DFT results

| Compound | Symmetry | System | Method | Result |
|---|---|---|---|---|
| NaCl-type barium oxide | - | under +4.5% shear between [001] and [110] | r2SCAN meta-GGA | elastic strain energy 4.657 meV atom⁻¹; shear component of the stress tensor 1.554 GPa |
| ordered MgS₀.₈Te₀.₂ | I4̄m2 | (001)-plane biaxial strain: -1% | MACE-MPA-0 (machine-learned potential) | elastic strain energy 0.694 meV atom⁻¹; mean biaxial stress (tension positive) -0.447 GPa |